Calculated properties

ZrNiSi (I4/mmm), (001) surface, 6.5 Å film; PBEsol+DMFT; largest lasting magnetic moment of any d shell in the paramagnetic regime: 0.164 Bohr magnetons; instantaneous d-shell moment (maximum over sites): 1.019 Bohr magnetons; quasiparticle mass enhancement: 1.175
Ca$_{2}$RhPt$_{3}$Sn$_{4}$ (P$\bar{4}$m2, #115), neutral antisite Pt on the Sn sublattice (PtSn) (site 2 of 3), 30-atom simulation cell; GGA-PBEsol; electronic DOS in a window of about ±0.4 eV centered on the Fermi energy: 0.500 states/eV per atom
Pb$_{5}$S$_{2}$I$_{6}$ (C2/m, #12), nanosheet, 3-layer stack; rVV10; cleavage energy E$_{cl}$: 0.47 J/m²
ScHfPd$_{6}$ (P4/mmm, #123), Co substitutional on Pd (CoPd) (next to 8 Pd and 4 Sc), on 1 of 24 sublattice sites; HSE (remark: doubtful); electronic DOS in a window of about ±0.4 eV centered on the Fermi energy: 0.135 states/eV per atom
HfZr$_{3}$Bi$_{4}$ (Pmmn, #59), Ta substitutional on Hf (TaHf), on 1 of 4 sublattice sites; GGA-PBEsol; electronic DOS in a window of about ±0.4 eV centered on the Fermi energy: 0.606 states/eV per atom
Ag$_{2}$TeSe$_{4}$ (Pbam, #55), Ta substitutional on Te (TaTe), on 1 of 4 sublattice sites; r2SCAN+rVV10; electronic DOS in a window of about ±0.4 eV centered on the Fermi energy: 0.458 states/eV per atom
Y$_{6}$In$_{2}$C (Fm$\bar{3}$m, #225); optB88-vdW (remark: doubtful: it includes the strain energy of another functional's geometry); heat of formation: -0.50 eV/atom
Y$_{5}$Rh$_{2}$Pd (Fmmm, #69), neutral antisite Pd on the Rh sublattice (PdRh), supercell size: 32 atoms, reference: pure elements; HSE (remark: doubtful: it includes the strain energy of another functional's geometry); E$_{f}$: 0.16 eV